{"formula": "SiO2 (amorphous, dried, strained and exposed Si, free OH: 1.4/nm²)", "case": "surface O atom (bonded to H and Si; donating an H bond to O; 1.2 Å below the adsorbate-free surface's top heavy atom) beside reacted H2O (split into OH (on Si) and H (on O)), coverage 0.69 per nm²", "xc": "r2SCAN ΔSCF on r2SCAN+rVV10 geometries", "remark": "its lab check passed, but had no case like this; one small patch, and a learned potential made the glass; the surface is metastable, as it has a lower form; other products may be lower", "binding energy Eb of the oxygen 1s level with respect to the vacuum level of the surface without adsorbates (calibrated to one measured line) [eV]": 537.95, "O 1s core-level shift with respect to the substrate line [eV]": -0.22, "O 1s CLS in the initial-state approximation, relative to the substrate peak [eV]": -0.60, "final-state relaxation term in BE(O 1s) − BE(substrate O 1s) [eV]": 0.38}
{"formula": "Mo(110), with half a layer of O in threefold hollows (2×1)", "case": "HfCl4 adsorbed, 1.12 nm² cell", "xc": "RPBE//r2SCAN+rVV10", "remark": "not checked against measurements", "molecular adsorption energy, E(surface + molecule) − E(surface) − E(molecule) [eV]": -0.36}
{"formula": "perovskite BaTiO3", "case": "(001) film clamped to the lattice of SrVO3, space group P4mm", "xc": "PBEsol", "remark": "not checked against measurements", "energy of the strained cell relative to the stress-free cell [meV per formula unit]": 163.4, "average biaxial stress (+ tensile, − compressive) [GPa]": -9.7, "biaxial misfit strain (+ tensile, − compressive) [%]": -4.50}
{"formula": "bare Rh(111)", "case": "reaction F* + H* → HF (ligand's removal by adsorbed hydrogen; following HF → F* + H*), 0.99 nm² cell", "xc": "transition-state theory on r2SCAN+rVV10", "remark": "not checked against measurements; r2SCAN+rVV10's magnetism here may be an artefact", "base-10 logarithm of the barrier-crossing rate constant in s⁻¹ at 100 °C": 1.2, "base-10 logarithm of the barrier-crossing rate constant in s⁻¹ at 200 °C": 3.8, "base-10 logarithm of the barrier-crossing rate constant in s⁻¹ at 300 °C": 5.5, "base-10 logarithm of the barrier-crossing rate constant in s⁻¹ at 400 °C": 6.8}
{"formula": "free-standing (101) slab of polar orthorhombic (Pca21) HfO2 with 8 cation layers", "case": "polar axis c, at +1.5% biaxial strain, with 1 × (OH⁻ added on the positive face and H⁺ added on the negative face) per 37 Å² cell", "xc": "LDA on r2SCAN+rVV10 geometries", "remark": "not checked against measurements; sensitive to the arrangement of H", "vacuum-level shift on going from the negatively to the positively polarised face [eV]": 1.38}
{"formula": "fully CH3-capped Si(111) (1:1 ratio of CH3 to top-layer Si)", "case": "etch step (*Si)3Si(CH3) + HF(g) → (*Si)3SiF + CH4(g) (HF replacing CH3), 1.15 nm² cell", "xc": "rev-vdW-DF2//r2SCAN+rVV10", "remark": "not checked against measurements", "energy of adsorption before reaction (negative = favourable) [eV]": -0.13, "ΔE_rxn with reactants and products at infinite separation [eV]": -1.35, "adsorbed product complex energy with respect to the isolated reactants [eV]": -1.47, "desorption energy of the gas-phase product [eV]": 0.11}
{"formula": "H-passivated AlN(0001), except at the reaction site", "case": "reaction GaH(g) + NH2* → NH(GaH2)* (insertion in a surface bond) at a surface Al atom, H on three top atoms in four, a neighbouring Al bears H, 1.00 nm² cell", "xc": "ωB97M-V//r2SCAN+rVV10", "remark": "not checked against measurements; the surface rearranged as it relaxed", "ΔE_ads before reaction (negative if bound) [eV]": -2.48, "reaction energy relative to the separated reactants [eV]": -1.93}
{"formula": "h-BN-like ZnO with 33.3% Mg substitution on the cation sublattice, layers constrained to be planar", "case": "clamped to the wurtzite phase's (0001) plane at 0% biaxial strain, one quasi-random Zn32Mg16O48 cell", "xc": "PBEsol", "remark": "not checked against measurements", "lattice parameter a [Å]": 3.245, "unit-cell parameter c [Å]": 4.737}
{"formula": "C(ads) on the (Ni,Si)-terminated (111) face of NiSi", "case": "axes b < a < c, 1.3 C atoms/nm², most stable site", "xc": "rev-vdW-DF2", "remark": "this method missed its lab check on pure metals", "C adatom binding energy (gas reference: CH4 − 2 H2, exothermic negative) [eV]": 1.97}
{"formula": "gas-phase reaction SiCl3(CH2CH2CH3) + Si(NH2)(OSiH3)3 → SiCl2(NH2)(CH2CH2CH3) + SiCl(OSiH3)3", "case": "second reactant: a molecular model of an amino group on oxide; surface modeled: silicon oxynitride", "xc": "r2SCAN-D4//ωB97X-D3(BJ)", "remark": "not checked against measurements", "ΔH_rxn at 298 K [kJ/mol]": -3.0}
{"formula": "magnesium-doped HfO2 in the polar Pca2_1 phase, Mg on 9.38% of cation sites with compensating V_O on 4.69% of O sites", "case": "stress-free, one quasi-random Hf29Mg3O61 cell, single domain, axis 1 the long one and 3 along the polarization as counted from fluorite", "xc": "HSE06", "remark": "not checked against measurements", "elastic constant C44 [GPa]": 67, "elastic constant C55 [GPa]": 62, "elastic constant C66 [GPa]": 90}
{"formula": "zirconium nickel antimonide ZrNiSb", "sg": "Pnma, no. 62", "case": "r2SCAN structure, axes b < a < c", "xc": "PBEsol", "areal ballistic conductance for transport normal to the (001) plane [×10¹⁵ S/m²]": 0.281, "areal ballistic conductance for transport normal to the (100) plane [×10¹⁵ S/m²]": 0.426, "areal ballistic conductance for transport normal to the (010) plane [×10¹⁵ S/m²]": 0.329, "areal ballistic conductance for transport normal to the (110) plane [×10¹⁵ S/m²]": 0.344, "areal ballistic conductance for transport normal to the (101) plane [×10¹⁵ S/m²]": 0.382, "areal ballistic conductance for transport normal to the (011) plane [×10¹⁵ S/m²]": 0.322}